Computed values

| compound | symmetry | expt. | method | remark | result |
|---|---|---|---|---|---|
| NdIn₃(BO₃)₄ | R32 | - | DFT-HSE06 | 4f levels left out | calculated minimum vertical gap between the valence and conduction bands 5.60 eV |
| AgGeON | Pmc21 | - | DFT-HSE06 | - | calculated minimum vertical gap between the valence and conduction bands 2.67 eV; ρ 5.78 g/cc; energy above the convex hull of competing phases 220 meV atom⁻¹ |
| Gd₂H₄S | R-3m | - | DFT-HSE06 | - | calculated minimum vertical gap between the valence and conduction bands 2.22 eV; calculated E_g (with SOC) 2.00 eV |
| β-Al2TiO5 | Cmcm | density 3.73 g/cm³ (tielite (pseudobrookite type)) | PBE0 | - | calculated minimum vertical gap between the valence and conduction bands 5.88 eV; ρ 3.74 g/cc; energy above the convex hull of competing phases 19 meV atom⁻¹ |
| Mg₆GeO₈ | Fm-3m | - | DFT-HSE06 | - | calculated minimum vertical gap between the valence and conduction bands 6.23 eV; ρ 3.91 g/cc; energy above the convex hull of competing phases 10 meV atom⁻¹ |
| CuIn3P2S2 | P-4m2 | - | DFT-HSE06 | - | calculated minimum vertical gap between the valence and conduction bands 1.02 eV |
| YBi₃O₆ | Ia-3 | - | DFT-HSE06 | - | calculated minimum vertical gap between the valence and conduction bands 3.66 eV |
| calcium acetylide-III | - | - | DFT-HSE06 | - | calculated minimum vertical gap between the valence and conduction bands 4.11 eV |
| Sr₃Sc₄O₉ | R3 | - | r2SCAN0 | - | calculated minimum vertical gap between the valence and conduction bands 6.15 eV; ρ 4.50 g/cc; energy above the convex hull of competing phases 46 meV atom⁻¹ |
| Ag2HgGeTeS3 | Cm | - | DFT-HSE06 | - | calculated minimum vertical gap between the valence and conduction bands 0.87 eV |
| ordered CdTe₀.₇₅S₀.₂₅ | R3m | - | DFT-HSE06 | - | calculated minimum vertical gap between the valence and conduction bands 1.06 eV; ρ 5.48 g/cc; energy above the convex hull of competing phases 40 meV atom⁻¹ |
| SnS2 | Fd-3m | SnS2 (CdI2 type (C6), P-3m1): smallest direct gap 2.88 eV (direct transition, optical absorption); SnS2 (hexagonal, P-3m1): density 4.5 g/cm³ | DFT-HSE06 | - | calculated minimum vertical gap between the valence and conduction bands 2.27 eV; ρ 4.29 g/cc; energy above the convex hull of competing phases 10 meV atom⁻¹ |
| GaSiTe | R-3m | - | DFT-HSE06 | - | calculated minimum vertical gap between the valence and conduction bands 1.50 eV |
| Ge(NH₂)₂F₂ | C2/m | - | DFT-HSE06 | - | calculated minimum vertical gap between the valence and conduction bands 5.75 eV |
| rhombohedral antimony(III) telluride | - | - | DFT-HSE06 | - | calculated minimum vertical gap between the valence and conduction bands 0.64 eV |
| strontium thiogallate (SrGa₂S₄) | Cccm | - | DFT-HSE06 | - | calculated minimum vertical gap between the valence and conduction bands 3.94 eV |